Task: estimate the DFT-r2SCAN result for an H atom (neighbours Zn at 1.65 Å (which has 3 O), Zn at 1.78 Å (3 O); nearest O at 2.70 and 2.90 Å) at an O vacancy holding one H (charge +1; as H on metal; the missing O was bonded to 1 In and 3 Zn; nearest metals Zn at 2.0 Å, Zn at 2.1 Å, In at 2.4 Å, Zn at 2.8 Å and Zn at 3.4 Å) in amorphous In-Zn-O with In:Zn = 1:3 (remark: such values missed their lab check, which had only other elements; a learned potential made the glass; the sign means little, as η is near 1).
Answer: ²H quadrupole coupling C_Q (eQV_zz/h) -0.040 MHz and electric field gradient asymmetry parameter 0.99

Q: What does HSE06 on r²SCAN geometries give for an O atom (bonded to 2 In and 1 Ga; 3.64 Å from the defect) at interstitial H (charge +1; as a hydroxyl; nearest metals In at 2.5 Å, Ga at 2.6 Å, In at 2.6 Å, Ga at 2.8 Å and In at 2.8 Å) in amorphous In-Ga-O with In:Ga = 2:1 (remark: such values missed their lab check; a learned potential made the glass)?
A: The oxygen-17 quadrupolar coupling C_Q is 5.40 MHz.

Q: What does CCSD(T)//ωB97X-D3(BJ) give for the gas-phase dissociation LaEt2(NH2) → LaEt(NH2) + C2H5 (remark: not checked against measurements)?
A: The bond dissociation energy at 0 K is 2.56 eV.

Task: estimate the rev-vdW-DF2 result for NH2 coadsorbed with acac on Ir(211) (acac preadsorbed at 1.6 nm⁻²) (1.82 nm² cell, acac: acetylacetonate) (remark: the layer has a lower arrangement that the search missed; the search may have missed a lower arrangement of the layer).
Answer: nearest surface Ir distance from adsorbate N 2.08 Å and nitrogen–hydrogen bond length in the adsorbate 1.02 Å

Q: What does DFT-r2SCAN give for a pair made of N on the As site and an As-on-Ga antisite in cubic GaAs (charge-state-specific ground-state geometry)?
A: The P_min (q = 0), lowest principal value of the elastic dipole tensor Pij (P > 0 for expansion) is -13.8 eV, the intermediate eigenvalue of the elastic dipole tensor in charge state 0 (positive for lattice expansion) is -13.8 eV and the highest principal component of the elastic dipole tensor, P_max (charge state 0, positive for expansion of the host) is 4.5 eV.

Q: What does HSE06 on r²SCAN geometries give for an O atom (bonded to 3 In and 2 Ga; to 2 In and 2 Ga without the defect; 3.90 Å from the defect) at an O vacancy (charge +2; the missing O was bonded to 1 In and 2 Ga; nearest metals Ga at 2.1 Å, Ga at 2.2 Å, In at 2.9 Å, In at 3.3 Å and Ga at 3.4 Å) in amorphous In-Ga-O with In:Ga = 1:2 (remark: such values missed their lab check; a learned potential made the glass)?
A: The oxygen-17 quadrupolar coupling C_Q is 2.05 MHz.

Task: estimate the HSE06 ΔSCF on r²SCAN+rVV10 geometries result for a surface O atom (bonded to 2 Hf, and to W of the adsorbate; 0.6 Å below the adsorbate-free surface's top heavy atom) beside intact adsorbed WCl6 on hydroxylated monoclinic HfO2(-111), with 2.3 terminal OH and 2.3 bridging OH per nm² (coverage 0.76 per nm²) (remark: its lab check passed, but had no case like this; at best metastable, as a reacted form is lower; a bond of the surface opens).
Answer: binding energy Eb of the oxygen 1s level with respect to the vacuum level of the surface without adsorbates (calibrated to one measured line) 536.56 eV and ΔBE(O 1s) vs. the substrate peak 1.37 eV

Q: What does DFT-HSE06 give for interstitial oxygen in amorphous indium gallium zinc oxide (In:Ga:Zn = 2:1:1) (site whose q = 0 relaxed structure is a peroxide, cation distances 2.01 Å (Ga) and 2.18 Å (In) for one O, 2.20, 2.21 and 2.60 Å (all In) for the other) (remark: a learned potential made the glass; not checked against measurements, and a related check on crystals missed; a single hole may be bound too weakly; one site in one model; includes a lasting rearrangement of the glass)?
A: The transition level ε(-/2-) measured down from the CBM is 1.30 eV and the transition level ε(-/2-) measured from the VBM is 1.16 eV.

Q: What does r²SCAN+rVV10 give for a surface N atom (bonded to 2 H, and to O of the adsorbate; donating an H bond to N; 0.7 Å above the adsorbate-free surface's top heavy atom) beside reacted O3 (split into H2NO (with NH2 from the slab, with no bond to the surface) and O2 (on Si)) on (101) facet of SiO2 in the α-cristobalite phase capped with 4.9 NH2 per nm² (adsorbed at a surface density of 0.61 × 10¹⁴ per cm²) (remark: one of several forms of this termination; the surface is metastable, as it has a lower form; other products may be lower)?
A: The shortest N-H bond distance is 1.02 Å, the d_max(N–H) is 1.03 Å, the surface–adsorbate N–O bond length is 1.28 Å and the r(H···N) as hydrogen-bond donor is 2.11 Å.

Task: estimate the CCSD(T)//PBE0-D3(BJ) result for the gas-phase reaction CH2CCHNH2 → CH2CCNH + H2 (remark: not checked against measurements).
Answer: heat of reaction, ΔH, at 298 K 136.3 kJ/mol

Q: What does harmonic transition-state theory on RPBE//rev-vdW-DF2 give for the reaction MoH2(EtCp)2* → MoH2(EtCp)* + (EtCp)* on Mo(110) precovered with 1.7 (EtCp) per nm² (lateral cell area: 1.75 nm²) (remark: an adsorbate's ring lies on the surface, and has nearly left its metal; only an estimate, as no saddle converged; may be too fast, as any rise to the separated fragments isn't counted)?
A: The log10 of the forward rate coefficient in s⁻¹ at 200 °C is 3.6, the log10 of the forward rate coefficient in s⁻¹ at 300 °C is 5.2 and the log10 of the forward rate coefficient in s⁻¹ at 400 °C is 6.3.

Q: What does PBEsol on HSE06 geometries give for interstitial Si in 4H-SiC (space group P63mc) (4H polytype, charge +1, spin 1/2, about C1 symmetry, nucleus: Si with 4 C at 1.87 to 1.89 Å, 2.93 Å from the atom with the most spin) (remark: this charge is never the stable one; probably depends on the cell's size; sensitive to the k-mesh; rough, as it's sensitive to the k-mesh; the isotropic part lacks core polarization)?
A: The isotropic hyperfine interaction with the ²⁹Si nucleus is -39.7 MHz and the silicon-29 dipolar hyperfine coupling constant (A∥ − A_iso)/2 is -1.15 MHz.

Q: What does rev-vdW-DF2 give for surface-bound AlH2Cl on aluminum-terminated Ni2Al3(10-11) (remark: this method missed its lab check)?
A: The adsorption energy, with more negative values meaning stronger binding is -2.32 eV and the E_f [reference phases: Al(s), HCl(g), H2(g)] is -2.50 eV.

Q: What does TASK on r²SCAN geometries give for Zn2SnO4 (P4122) with H at 1.56% of the O positions and a dopant density of 7.7×10^20 cm^-3 (neutral dopants in a periodic supercell, site with 3 Zn and 1 Sn neighbours, lattice fixed at the undoped host's r2SCAN values, site symmetry 1, without spin-orbit coupling) (remark: not checked against measurements)?
A: The rigid-band EF − E_CBM of the pure host at equal electron concentration is 0.888 eV and the Fermi-level DOS of the undoped crystal in the rigid-band approximation (RBA) at the same electron density n is 1.6e+21 per eV per cm³.

Q: What does a mean-field microkinetic model on optB88-vdW//rev-vdW-DF2 (worse than guessing on published processes) give for thermal ALD of RuAl on Al-terminated RuAl(100) from RuCp2, then AlH3(N(CH3)3) (doses: 10 Pa for 2 s then 100 Pa for 10 s, with 5 s purges) (remark: this model missed its lab check; the model has no sink for the precursor's carbon, so any that stays limits growth; the cycles deposit an excess of the co-reactant's metal, off the film's composition; the co-reactant alone keeps depositing its own metal)?
A: The net Ru atom uptake per ALD cycle at 400 °C is 0.32 atoms/nm².

Q: What does r²SCAN+rVV10 give for a surface Ti atom (bonded to 5 O, and to O of the adsorbate; 1.6 Å below the adsorbate-free surface's top heavy atom; one of 3 alike) beside intact adsorbed Hf(OMe)4 on hydroxylated anatase TiO2(001) at a terminal OH coverage of 4.7 nm⁻² (adsorbed at a surface density of 0.78 × 10¹⁴ per cm²) (remark: the real surface's full reconstruction is left out)?
A: The shortest Ti-O bond distance is 1.83 Å, the d_max(Ti–O) is 2.03 Å and the surface–adsorbate Ti–O bond length is 2.07 Å.

Q: What does r²SCAN+rVV10 give for NO adsorbed on bare Al(111) (coverage 0.91 per nm², intact) (remark: at best metastable, as a reacted form is lower in r2SCAN+rVV10)?
A: The slab deformation energy is 0.18 eV, the adsorbate distortion energy is 2.57 eV, the interaction energy of adsorbate and substrate frozen in their adsorbed geometries is -5.65 eV, the nonlocal dispersion contribution to the adsorption energy is -0.12 eV, the zero-point energy change upon adsorption (ΔZPE) is 0.05 eV and the top harmonic vibrational wavenumber of the adsorbate is 876 cm^-1.

Q: What does DFT-r2SCAN give for Sb substituting for Si at the coincidence interface of B20 CoSi(001) with N-terminated TiN(111) (substituting on the most open Si site, one solute atom per 1.15 nm², matched at 6:15 surface cells, rotated by 0°, TiN strained by 1.5% and -2.4%) (remark: not checked against measurements; an idealized interface, with no sites tried inside the TiN; r2SCAN probably overstates its magnetism; may not be fully relaxed; the host has moments that may be an artifact; the interface was relaxed in a higher electronic state)?
A: The energy change on moving the solute from a substitutional site in bulk CoSi to the segregation site is -1.40 eV.

Task: estimate the DFT-PBEsol result for the band of the bend of CH bonded to two C and Ru (the 6th highest in wavenumber of 7 such; 3 modes per cell) at the reacting site after the step C5H5* → C5H4* + H* (earlier: Cp is adsorbed alone) on Ru(0001) with no preadsorbed species (A_cell = 1.0 nm²) (remark: not checked against measurements; the product may have lower forms).
Answer: IR intensity per cell with the field normal to the surface 21 km/mol

Task: estimate the DFT-HSE06 result for substitutional phosphorus on the chlorine sublattice of an unsupported β-ZrNCl monolayer (remark: such values missed their lab check).
Answer: transition level ε(2+/+) measured from the VBM 0.65 eV, transition level ε(2+/+) measured down from the CBM 2.24 eV, vacuum-aligned ε(+2/+1) -6.78 eV, transition level ε(+/0) measured from the VBM 1.58 eV, transition level ε(+/0) measured down from the CBM 1.31 eV and vacuum-aligned ε(+1/0) -5.85 eV

Q: What does r²SCAN+rVV10 give for the etch step (*N)SiF3 + HF(g) + H2O(g) → *NH + H2O(g) + SiF4(g) (HF breaking the last Si-N back bond, with H2O as the proton's relay; once the site has reacted with 2 HF) on β-Si3N4(0001) with a mixed termination of 6.0 OH nm⁻² and 6.0 NH nm⁻² (1.50 nm² slab model) (remark: not checked against measurements; the adsorbed state has already changed a bond; the reference surface relaxed to a lower form; the surface is metastable, as it has a lower form)?
A: The co-adsorption energy of the two reactant molecules (negative if bound) is -1.32 eV.

Task: estimate the PBEsol on r²SCAN+rVV10 geometries result for a zero-bias junction of FE Hf0.5Zr0.5O2(001) (Pca2_1) with Ti-terminated TiN(111) on both sides (8 cation planes thick, ordered alloy, rock-salt TiN strained to fit the film, abrupt single-domain model, polarization counted from cubic fluorite, with 1/2 O removed and 1/2 N added for each outermost cation at its top interface, at the top electrode) (remark: the same calculation in r2SCAN+rVV10 missed its lab check; includes any change in the interface's bonding).
Answer: electron barrier with polarization pointing away from the electrode minus that with it pointing toward the electrode 0.54 eV

Task: estimate the HSE06 ΔSCF on r²SCAN geometries result for an O atom (of a hydroxyl; neighbours Zn at 2.00 Å (which has 4 O), Zn at 2.05 Å (4 O), Zn at 2.34 Å (5 O); H at 0.981 Å; 0.98 Å from the defect) at interstitial H (charge +1; as a hydroxyl; nearest metals Zn at 2.3 Å, Zn at 2.4 Å, Ga at 2.6 Å, Zn at 2.7 Å and Zn at 3.1 Å) in amorphous Ga-Zn oxide (Ga:Zn = 1:2) (remark: a learned potential made the glass; includes a lasting rearrangement of the glass; without the cell's charged background, about 0.2 eV higher per unit of positive charge).
Answer: O 1s binding energy relative to the average for oxygen in the defect-free film 1.22 eV

Q: What does harmonic transition-state theory on optB88-vdW//rev-vdW-DF2 give for the bond-breaking step that turns adsorbed CH3N(CH2)CH2CH2N(CH3)CH3 into adsorbed CH3N(CH3)CH2CH2N(CH2)CH2 plus hydrogen adatom on Co/Si-terminated CoSi2(110) (remark: the same calculation in rev-vdW-DF2 missed its lab check on barriers; the barrier may be too low, as DFT didn't follow the whole path)?
A: The log10 of the forward rate coefficient in s⁻¹ at 200 °C is 1.7, the log10 of the forward rate coefficient in s⁻¹ at 300 °C is 3.6, the log10 of the forward rate coefficient in s⁻¹ at 400 °C is 5.0 and the common logarithm of the rate constant of the back reaction in s⁻¹ per site, at 300 °C and unit coverages is 5.4.

Q: What does DFT-HSE06 give for a pair made of Zn on the In site and N on the O site in bixbyite In2O3 (space group Ia-3, cubic) (charge -1, spin 1/2, on the In site with 6 O at a mean 2.19 Å, about C1 symmetry, nucleus: Zn with 5 O at 2.01 to 2.22 Å, part of the defect, 2.63 Å from the atom with the most spin) (remark: the isotropic part lacks core polarization)?
A: The isotropic hyperfine coupling constant of ⁶⁷Zn is -12.8 MHz and the ⁶⁷Zn dipolar hyperfine coupling T (A∥ = a_iso + 2T) is 1.82 MHz.

Task: estimate the PBEsol on HSE06 geometries result for a pair made of Ti on the Hf site and P on the Si site in HfSiO4 (space group I41/amd, tetragonal) (charge -3, spin 1, about C1 symmetry, nucleus: Si with 4 O at 1.65 to 1.74 Å and 1 P at 2.33 Å, 3.53 Å from the atom with the most spin) (remark: the isotropic part lacks core polarization).
Answer: isotropic hyperfine interaction with the ²⁹Si nucleus -7.68 MHz and silicon-29 dipolar hyperfine coupling constant (A∥ − A_iso)/2 -0.27 MHz

Q: What does DFT-r2SCAN give for a Ga atom (neighbours O at 1.87, 1.89 and 1.93 Å; nearest metal Ga at 2.98 Å; 3.31 Å from the defect) with the most spin in its sphere at an O vacancy holding one H (charge 0; as H on metal; the missing O was bonded to 2 Ga and 1 Zn; nearest metals Ga at 1.8 Å, Ga at 1.9 Å, Zn at 3.3 Å, Ga at 3.3 Å and Ga at 3.3 Å) in amorphous Ga-Zn oxide (Ga:Zn = 2:1) (remark: a learned potential made the glass; the structure isn't a minimum in HSE06; it may ionize in a larger cell; this form is never the stable one in HSE06)?
A: The s-like net spin within the atom's PAW radius is 0.159 electrons, the p-orbital spin population in the atom's PAW sphere is 0.096 electrons and the d spin density integrated over the atom's PAW sphere is 0.004 electrons.

Task: estimate the LDA + Kubo-Greenwood on PBEsol geometries result for Re randomly substituted for Ni in intermetallic NiAl (space group Pm-3m, cubic) (6% of Ni sites, equivalent to 2.8 per 100 total lattice sites, no thermal vibrations, isotropic average).
Answer: electrical resistivity in the T → 0 limit 25.4 μΩ cm and ρ_res/c (c = defect concentration) 9.0 μΩ cm per % of sites

Task: estimate the DFT-r2SCAN result for an O atom (bonded to 2 Ga and 1 Zn at 1.86 to 1.94 Å) in amorphous Ga-Zn oxide (Ga:Zn = 5:1) (defect-free, quenched sample 3) (remark: such values missed their lab check; a learned potential made the glass).
Answer: oxygen-17 quadrupolar coupling C_Q 4.37 MHz and electric field gradient asymmetry parameter 0.32

Q: What does DFT-r2SCAN give for TaN (space group P-6m2) (WC-type structure, in tension along [2-1-13], other stresses relaxed) (remark: not checked against measurements; approximate; only a few wavevectors were tested)?
A: The ideal strength (true stress, limited by elastic instability) is 46.0 GPa and the critical engineering tensile strain εc for the first lattice instability is 13.1 %.

Q: What does HSE06 on r²SCAN geometries give for an O atom (bonded to 4 In; 3.57 Å from the defect) at an O vacancy holding one H (charge +1; as H on metal; the missing O was bonded to 3 In and 1 Ga; nearest metals In at 2.0 Å, In at 2.4 Å, Ga at 2.5 Å, In at 2.6 Å and In at 2.8 Å) in amorphous In-Ga oxide (In:Ga = 3:1) (remark: such values missed their lab check; a learned potential made the glass; includes a lasting rearrangement of the glass)?
A: The oxygen-17 quadrupolar coupling C_Q is 1.26 MHz.

Q: What does DFT-HSE06 give for a pair made of Nb on the Zr site and La on the Zr site in monoclinic ZrO2 (space group P21/c, monoclinic) (charge +1, spin 1/2, about C1 symmetry, nucleus: La with 7 O at 2.31 to 2.43 Å, part of the defect, 4.39 Å from the atom with the most spin) (remark: a lower, rearranged state exists; the isotropic part lacks core polarization)?
A: The ¹³⁹La isotropic hyperfine coupling constant is 117 MHz and the axial component T of the ¹³⁹La A-tensor (A∥ = a_iso + 2T) is 36.8 MHz.